Simulation summary

According to r²SCAN + defect scattering theory, Ni at the Si position in CoSi2 in Fm-3m (remark: not checked against measurements) has a residual resistivity in the dilute limit of 25.0 μΩ cm per at.%.

At the optB88-vdW//rev-vdW-DF2 level, MoO(OH)F2 adsorbed on the Mo(110) surface (remark: the same calculation in rev-vdW-DF2 missed its lab check) shows a formation energy (against Mo(s), HF(g), H2O(g) and H2(g)) of -4.57 eV.